First-principles data

Calculations on ordered CaTe0.25S0.75 in R3m with MPB, on r2SCAN+rVV10 with the gap of HSE06 yield a minimum pitch between two waveguides at 633 nm of 1073 nm.